Computed values

## MnFe7 (Im-3m)
r²SCAN results
magnetization M: 2.78 μB/atom